Na2MnP5O15 (space group P21/m); r²SCAN+U; mean Bader basin volume (Na) 9.1 Å³; mean Bader basin volume (Mn) 7.8 Å³; mean Bader basin volume (P) 2.9 Å³; mean Bader basin volume (O) 16.6 Å³
Bi2MgNiO6 (space group P21/c); r²SCAN+U; mean Bader basin volume (Bi) 15.1 Å³; mean Bader basin volume (Mg) 4.6 Å³; mean Bader basin volume (Ni) 8.4 Å³; mean Bader basin volume (O) 12.4 Å³
Ca2InBi2 (space group P63/mmc); r²SCAN+rVV10; mean Bader basin volume (Ca) 16.4 Å³; mean Bader basin volume (In) 28.4 Å³; mean Bader basin volume (Bi) 47.5 Å³
Ca8SnGe2 (space group C2/m); r2SCAN; mean Bader basin volume (Ca) 20.7 Å³; mean Bader basin volume (Sn) 70.6 Å³; mean Bader basin volume (Ge) 55.7 Å³
BiNi₄Sb₁₂ (space group Im3̄); r2SCAN; mean Bader basin volume (Ni) 13.9 Å³; mean Bader basin volume (Bi) 28.1 Å³; mean Bader basin volume (Sb) 26.1 Å³
Gd2OsIrP2O2 (space group P-4m2); r2SCAN; mean Bader basin volume (Gd) 15.2 Å³; mean Bader basin volume (Os) 18.1 Å³; mean Bader basin volume (Ir) 18.7 Å³; mean Bader basin volume (P) 17.7 Å³; mean Bader basin volume (O) 12.7 Å³
C8H28Cu2N12O6S6 (space group P-1); r²SCAN+rVV10; mean Bader basin volume (Cu) 13.3 Å³; mean Bader basin volume (C) 6.1 Å³; mean Bader basin volume (O) 16.8 Å³; mean Bader basin volume (N) 16.5 Å³; mean Bader basin volume (H) 2.7 Å³; mean Bader basin volume (S) 26.8 Å³
AgBiO₅Se (space group C2/c); r2SCAN; mean Bader basin volume (Ag) 22.8 Å³; mean Bader basin volume (Bi) 18.6 Å³; mean Bader basin volume (Se) 8.8 Å³; mean Bader basin volume (O) 16.6 Å³
O₄PuTh (space group R3̄m); r²SCAN+U; mean Bader basin volume (Th) 16.9 Å³; mean Bader basin volume (Pu) 15.5 Å³; mean Bader basin volume (O) 12.8 Å³
MgCdSn2As4 (space group I-4); r²SCAN+rVV10; mean Bader basin volume (Mg) 7.2 Å³; mean Bader basin volume (Cd) 23.4 Å³; mean Bader basin volume (Sn) 24.9 Å³; mean Bader basin volume (As) 35.1 Å³
C₁₅H₁₀F₂O (space group P1̄); r²SCAN+rVV10; mean Bader basin volume (C) 10.4 Å³; mean Bader basin volume (H) 6.3 Å³; mean Bader basin volume (O) 17.6 Å³; mean Bader basin volume (F) 15.6 Å³
MoNb₄V (space group P3̄m1); r2SCAN; mean Bader basin volume (Nb) 17.1 Å³; mean Bader basin volume (V) 13.1 Å³; mean Bader basin volume (Mo) 19.7 Å³
C13H13Cl2CuN3OS (space group P-1); r²SCAN+rVV10; mean Bader basin volume (Cl) 30.4 Å³
CSe₂Te₃Y₆ (space group C2/m); r²SCAN+rVV10; mean Bader basin volume (Y) 16.3 Å³; mean Bader basin volume (C) 23.1 Å³; mean Bader basin volume (Te) 38.9 Å³; mean Bader basin volume (Se) 31.2 Å³
Rb3Bi3SnS8 (space group R-3m); r²SCAN+rVV10; mean Bader basin volume (Rb) 27.9 Å³; mean Bader basin volume (Bi) 22.3 Å³; mean Bader basin volume (Sn) 15.0 Å³; mean Bader basin volume (S) 31.7 Å³
BiO₆PbPu (space group P3̄1c); r²SCAN+U; mean Bader basin volume (Pb) 22.5 Å³; mean Bader basin volume (Bi) 18.9 Å³; mean Bader basin volume (Pu) 13.3 Å³; mean Bader basin volume (O) 15.5 Å³
Ga₂Ir₄La₃ (space group C2/m); r2SCAN; mean Bader basin volume (La) 21.6 Å³; mean Bader basin volume (Ir) 24.2 Å³; mean Bader basin volume (Ga) 15.9 Å³
Mg3Ag2Zn5 (space group P-1); r2SCAN; mean Bader basin volume (Mg) 6.8 Å³; mean Bader basin volume (Ag) 27.7 Å³; mean Bader basin volume (Zn) 18.2 Å³
Zr3Rh2Pd (space group P4/mmm); r2SCAN; mean Bader basin volume (Zr) 13.9 Å³; mean Bader basin volume (Rh) 21.9 Å³; mean Bader basin volume (Pd) 22.3 Å³
CdI₆Th (space group P3̄1m); r²SCAN+rVV10; mean Bader basin volume (Cd) 18.6 Å³; mean Bader basin volume (Th) 22.7 Å³; mean Bader basin volume (I) 49.6 Å³
BaBr₅Mn (space group C2/c); r²SCAN+U+rVV10; mean Bader basin volume (Ba) 28.4 Å³; mean Bader basin volume (Mn) 11.2 Å³; mean Bader basin volume (Br) 33.3 Å³
MnSn₂Y₂ (space group C2/m); r2SCAN; mean Bader basin volume (Y) 18.2 Å³; mean Bader basin volume (Mn) 19.5 Å³; mean Bader basin volume (Sn) 34.4 Å³
PdSe₇Ta₂ (space group C2/m); r²SCAN+rVV10; mean Bader basin volume (Pd) 15.8 Å³; mean Bader basin volume (Ta) 12.8 Å³; mean Bader basin volume (Se) 26.1 Å³
Ba₄Pd₃ (space group R3̄m); r2SCAN; mean Bader basin volume (Ba) 30.4 Å³; mean Bader basin volume (Pd) 37.0 Å³
MnGa2TeSe3 (space group P1); r²SCAN+rVV10; mean Bader basin volume (Mn) 15.8 Å³; mean Bader basin volume (Ga) 15.4 Å³; mean Bader basin volume (Te) 38.9 Å³; mean Bader basin volume (Se) 32.8 Å³
PdZr₃ (space group Pm3̄n); r2SCAN; mean Bader basin volume (Zr) 18.2 Å³; mean Bader basin volume (Pd) 27.2 Å³
VCo2Ni (space group R-3m); r2SCAN; mean Bader basin volume (V) 9.1 Å³; mean Bader basin volume (Co) 11.4 Å³; mean Bader basin volume (Ni) 11.6 Å³
C₃₆H₂₄N₆O₈S₄Zn₂ (space group P1̄); r²SCAN+rVV10; mean Bader basin volume (N) 15.5 Å³; mean Bader basin volume (H) 6.9 Å³; mean Bader basin volume (Zn) 9.4 Å³; mean Bader basin volume (C) 9.5 Å³; mean Bader basin volume (O) 15.9 Å³; mean Bader basin volume (S) 25.1 Å³
TaZn₂ (space group P6₃/mmc); r2SCAN; mean Bader basin volume (Ta) 17.1 Å³; mean Bader basin volume (Zn) 13.3 Å³
PtRuSn₂Ta₂ (space group I4̄2d); r2SCAN; mean Bader basin volume (Ta) 16.1 Å³; mean Bader basin volume (Ru) 21.4 Å³; mean Bader basin volume (Pt) 24.7 Å³; mean Bader basin volume (Sn) 20.4 Å³
AgGaTe2 (space group R3m); r²SCAN+rVV10; mean Bader basin volume (Ag) 24.5 Å³; mean Bader basin volume (Ga) 20.0 Å³; mean Bader basin volume (Te) 39.3 Å³
Au₂LaSn₂ (space group I4/mmm); r2SCAN; mean Bader basin volume (La) 24.0 Å³; mean Bader basin volume (Au) 26.2 Å³; mean Bader basin volume (Sn) 23.1 Å³